[LAK on r2SCAN geometries] Ge (Fd-3m) with Sb on 3.12% of the Ge sites (1.4×10²¹ cm⁻³), periodic array of neutral dopants, at the undoped r2SCAN lattice, no spin-orbit coupling, conduction band edge taken at L (remark: not checked against measurements): penetration of the Fermi level into the rigid conduction band of the undoped host filled with as many electrons = 0.487 eV, D(EF) for rigid bands of the pure host at matched electron density = 7.5e+21 per eV per cm³
[TASK on r2SCAN geometries] 4H-SiC (P63mc) with a substitutional N concentration of 1.3×10²¹/cm³ (2.78% of C lattice sites), periodic array of neutral dopants, site beside 4 Si (hexagonal), at the undoped r2SCAN lattice, site symmetry 3m, no spin-orbit coupling (remark: not checked against measurements; another form is close in energy, and other methods may prefer it): penetration of the Fermi level into the rigid conduction band of the undoped host filled with as many electrons = 0.431 eV, D(EF) for rigid bands of the pure host at matched electron density = 7.2e+21 per eV per cm³